Computed values

## bismuth phosphate in Cmmm
DFT (PBEsol) results
crystallographic density D_x: 7.277 g/cm3
mean nearest-neighbour (NN) spacing: 1.814 Å
lattice parameter a: 6.881 Å
unit cell dimension b: 7.001 Å
c-axis lattice parameter: 2.880 Å
P-site bond length averaged over the 6 nearest neighbours: 1.770 Å
experiment: BiPO4 (P21/m): density = 6.323 g/cm³

## GeSnS2 in Pma2
rev-vdW-DF2 results
crystallographic density D_x: 4.487 g/cm3
mean nearest-neighbour (NN) spacing: 2.522 Å
lattice parameter a: 5.671 Å
unit cell dimension b: 5.824 Å
c-axis lattice parameter: 5.726 Å
mean first-shell distance at the S site: 2.677 Å

## α-Sn in Fd-3m
DFT (PBEsol) results
crystallographic density D_x: 5.683 g/cm3
mean nearest-neighbour (NN) spacing: 2.824 Å
lattice parameter a: 6.522 Å
Sn-site bond length averaged over the 4 nearest neighbours: 2.824 Å
experiment: density = 5.75 g/cm³ (gray tin), a = 6.49 Å (α (grey, cubic))

## CSiO4 in F-43m
DFT (PBEsol) results
crystallographic density D_x: 2.152 g/cm3
mean nearest-neighbour (NN) spacing: 1.406 Å
lattice parameter a: 6.849 Å
C-site bond length averaged over the 4 nearest neighbours: 1.367 Å

## AsTaO4 in Cmmm, started as P-1
DFT (PBE) results
crystallographic density D_x: 7.120 g/cm3
mean nearest-neighbour (NN) spacing: 2.020 Å
lattice parameter a: 6.798 Å
unit cell dimension b: 7.002 Å
c-axis lattice parameter: 3.134 Å
shortest interatomic distance involving Ta: 1.979 Å

## GaSc2InN4 in I4/mmm
DFT (PBEsol) results
crystallographic density D_x: 6.132 g/cm3
mean nearest-neighbour (NN) spacing: 2.185 Å
lattice parameter a: 4.474 Å
c-axis lattice parameter: 8.941 Å
Ga-site bond length averaged over the 6 nearest neighbours: 2.191 Å

## GaAlNSb in R3m
DFT (PBEsol) results
crystallographic density D_x: 5.279 g/cm3
mean nearest-neighbour (NN) spacing: 2.119 Å
lattice parameter a: 3.550 Å
c-axis lattice parameter: 20.10 Å
N-site bond length averaged over the 4 nearest neighbours: 2.041 Å

## Nb3CoPd2Ge3 (niobium cobalt palladium germanide) in Amm2
DFT (PBE) results
crystallographic density D_x: 9.126 g/cm3
mean nearest-neighbour (NN) spacing: 2.512 Å
lattice parameter a: 3.800 Å
unit cell dimension b: 11.46 Å
c-axis lattice parameter: 6.421 Å
mean first-shell distance at the Nb site: 2.834 Å

## VAs2 in P6222
DFT (PBEsol) results
crystallographic density D_x: 7.369 g/cm3
mean nearest-neighbour (NN) spacing: 2.709 Å
lattice parameter a: 4.724 Å
c-axis lattice parameter: 7.022 Å
As-site bond length averaged over the 10 nearest neighbours: 2.720 Å

## Nb2MnB2 in P4/mbm
DFT (PBEsol) results
crystallographic density D_x: 7.903 g/cm3
mean nearest-neighbour (NN) spacing: 2.153 Å
lattice parameter a: 5.800 Å
c-axis lattice parameter: 3.277 Å
Nb-site bond length averaged over the 6 nearest neighbours: 2.381 Å

## intermetallic AgPb2 in P6/mmm
DFT (PBE) results
crystallographic density D_x: 10.36 g/cm3
mean nearest-neighbour (NN) spacing: 3.182 Å
lattice parameter a: 5.493 Å
c-axis lattice parameter: 3.203 Å
Pb-site bond length averaged over the 11 nearest neighbours: 3.385 Å

## NiGeC in F-43m
DFT (PBEsol) results
crystallographic density D_x: 6.869 g/cm3
mean nearest-neighbour (NN) spacing: 2.241 Å
lattice parameter a: 5.175 Å
Ge-site bond length averaged over the 4 nearest neighbours: 2.241 Å

## Si7C in P-43m
DFT (r2SCAN) results
crystallographic density D_x: 2.508 g/cm3
mean nearest-neighbour (NN) spacing: 2.130 Å
lattice parameter a: 5.169 Å
C-site bond length averaged over the 4 nearest neighbours: 2.015 Å

## AgIn3O2 in R-3m
DFT (PBEsol) results
crystallographic density D_x: 6.358 g/cm3
mean nearest-neighbour (NN) spacing: 2.133 Å
lattice parameter a: 7.471 Å
c-axis lattice parameter: 7.852 Å
In-site bond length averaged over the 2 nearest neighbours: 2.235 Å

## rutile manganese dioxide
DFT (PBEsol) results
remark: not the ground state
crystallographic density D_x: 5.259 g/cm3
mean nearest-neighbour (NN) spacing: 1.869 Å
lattice parameter a: 4.396 Å
c-axis lattice parameter: 2.842 Å
Mn-site bond length averaged over the 6 nearest neighbours: 1.877 Å
experiment: density = 5.03 g/cm³ (β), a = 4.44 Å (polianite)

## WZrS3Se in P3m1
r2SCAN+D3(BJ) results
crystallographic density D_x: 6.025 g/cm3
mean nearest-neighbour (NN) spacing: 2.509 Å
lattice parameter a: 3.392 Å
c-axis lattice parameter: 12.45 Å
Zr-site bond length averaged over the 6 nearest neighbours: 2.535 Å

## Hg5STe4 in R3m
DFT (PBEsol) results
crystallographic density D_x: 7.841 g/cm3
mean nearest-neighbour (NN) spacing: 2.738 Å
lattice parameter a: 4.526 Å
c-axis lattice parameter: 55.35 Å
Hg-site bond length averaged over the 4 nearest neighbours: 2.773 Å

## In5P2As3 in R3m
DFT (PBEsol) results
crystallographic density D_x: 5.283 g/cm3
mean nearest-neighbour (NN) spacing: 2.586 Å
lattice parameter a: 4.247 Å
c-axis lattice parameter: 51.97 Å
In-site bond length averaged over the 4 nearest neighbours: 2.600 Å

## CdCr2Te4 (cadmium chromium telluride) in Fd-3m
DFT (PBEsol) results
crystallographic density D_x: 6.378 g/cm3
mean nearest-neighbour (NN) spacing: 2.721 Å
lattice parameter a: 11.48 Å
Te-site bond length averaged over the 4 nearest neighbours: 2.729 Å

## Pb2Hg4S3Te3 in P3m1
DFT (PBEsol) results
crystallographic density D_x: 7.079 g/cm3
mean nearest-neighbour (NN) spacing: 2.728 Å
lattice parameter a: 4.490 Å
c-axis lattice parameter: 22.78 Å
Pb-site bond length averaged over the 4 nearest neighbours: 2.875 Å

## face-centered cubic platinum
DFT (PBEsol) results
crystallographic density D_x: 21.58 g/cm3
mean nearest-neighbour (NN) spacing: 2.769 Å
lattice parameter a: 3.916 Å
Pt-site bond length averaged over the 12 nearest neighbours: 2.769 Å
experiment: density = 21.37 g/cm³ (298 K), a = 3.92 Å (cubic)

## InScAlN3 in P3m1
DFT (PBEsol) results
crystallographic density D_x: 4.739 g/cm3
mean nearest-neighbour (NN) spacing: 2.000 Å
lattice parameter a: 3.386 Å
c-axis lattice parameter: 16.15 Å
Sc-site bond length averaged over the 4 nearest neighbours: 2.066 Å

## LaTi2ScO6 (lanthanum titanium scandium oxide) in Cm
DFT (PBEsol) results
crystallographic density D_x: 5.220 g/cm3
mean nearest-neighbour (NN) spacing: 2.011 Å
lattice parameter a: 5.615 Å
unit cell dimension b: 5.454 Å
c-axis lattice parameter: 7.809 Å
β (conventional cell): 92.14 degrees

## silicon diselenide in P3_221
DFT (PBEsol) results
crystallographic density D_x: 4.160 g/cm3
mean nearest-neighbour (NN) spacing: 2.305 Å
lattice parameter a: 5.977 Å
c-axis lattice parameter: 7.200 Å
Se-site bond length averaged over the 2 nearest neighbours: 2.307 Å
experiment: SiSe2 (phase not stated): density = 3.665 g/cm³